First-principles data

Formula & System & Theory & Remark & Binding energy Eb of the hafnium 4f7/2 level with respect to the vacuum level of the surface without adsorbates (calibrated to one measured line) [eV] \\
\hline
amorphous HfO2 with a surface OH density of 6.7 nm⁻² & surface Hf atom (bonded to 6 O, and to N of the adsorbate; 1.4 Å below the adsorbate-free surface's top heavy atom) beside intact adsorbed ZrCp(NMe2)3, adsorption density 0.84 nm⁻² & HSE06 ΔSCF on r2SCAN+rVV10 geometries & its lab check passed, but had no case like this; one small patch, and a learned potential made the glass; its calibration, in a metal, may not carry over; a bond of the surface opens; less sure for a transition metal in a compound & 21.12 \\